First-principles data

| Formula | System | Theory | Remark | Bader charge of Co (ground state) [e] | Bader charge of Co (with the core hole, counting its charge) [e] | Local spin moment of Co (ground state) [μB] | Local spin moment of Co (with the core hole) [μB] |
|---|---|---|---|---|---|---|---|
| bare Co(0001) surface | surface Co atom (bonded to 9 Co, and to C and W of the adsorbate; level with the adsorbate-free surface's top heavy atom) beside the adsorbed product of the step W(CO)5* → W(CO)4* + CO* (earlier: W(CO)6 dissociates at its bond to CO), adsorbate coverage of 1.19 per nm² | r2SCAN on r2SCAN+rVV10 geometries | the product may have lower forms | -0.06 | -0.12 | 1.44 | 0.27 |